DFT results

Crystal	Space group	Case	Functional	Remark	Calculated energy gap [eV]
Sn₅S₃SeTe	R3m	-	PBEsol	doubtful: this method may have relaxed the cell to another structure than the given one	0.00
Ta5Mo	Cmmm	at 4 GPa	LDA	-	0.00